zinc-blende AlP (F-43m), neutral P vacancy, 54-atom cell by vdW-DF-C09 (remark: doubtful: the moment doesn't fit the electron count, so bands are partly filled on this k-mesh) → calculated widest band gap in the vicinity of the Fermi level 1.084 eV, calculated ε(lowest unoccupied) − ε(highest occupied) 0.000 eV [measured: undoped AlP (F-43m): band gap = 2.45 eV (300 K, indirect)]